First-principles data

Calculations on θ-Al2Cu with DFT-PBEsol yield a density of states within about 0.4 eV of the Fermi level of 0.343 states/eV per atom. Calculations on BiInSb2S6 (Cm) with r2SCAN+D3(BJ) yield a computed smallest direct gap of 1.306 eV. With MACE-MPA-0 (machine-learned potential), we obtain for Ca3Ga2As4 (C2/c) a shear modulus (Hill average) of 27.71 GPa, a Young's modulus (Hill average) of 69.74 GPa, a Poisson's ratio (Hill average) of 0.258, a longitudinal speed of sound in a polycrystal of 4.528 km/s, a transverse speed of sound in a polycrystal of 2.585 km/s and an elastic Debye temperature of 292.9 K. Calculations on InGa4N2As3 (R3m) (at 6 GPa) with r2SCAN+D3(BJ) yield a computed band gap of 0.00 eV. With PET-OMat-S (machine-learned potential), we obtain for SnPbGe2Si8 (P1) (-1.2% biaxial strain in the (010) plane) a volume of 23.0 Å³ per atom. With DFT-PBEsol, we obtain for ScPd2AgGa2 (P-3m1) a density of states within about 0.2 eV of the Fermi level of 0.424 states/eV per atom, a shear modulus (Hill average) of 40.69 GPa, a Young's modulus (Hill average) of 110.3 GPa, an elastic constant C11 of 228.5 GPa, an elastic constant C12 of 116.6 GPa and an elastic constant C13 of 89.15 GPa. With GFN1-xTB (tight binding), we obtain for ordered In0.25Ga0.75N (Pmm2) (at 8 GPa) a volume of 12.8 Å³ per atom. Calculations on La2CuSi (Pmm2) with hybrid DFT (HSE06) yield a density of states within about 0.2 eV of the Fermi level of 0.578 states/eV per atom and a mean Fermi velocity of 3.364 10⁵ m/s.